Simulation summary

compound & symmetry & theory & p-type doping limit above the valence-band top [eV] & n-type doping limit below the conduction-band bottom [eV] \\
\hline
InLuO$_3$ & #73 & the study of doping limits (r²SCAN, against HSE06's band edges) & 0.86 & -0.66 \\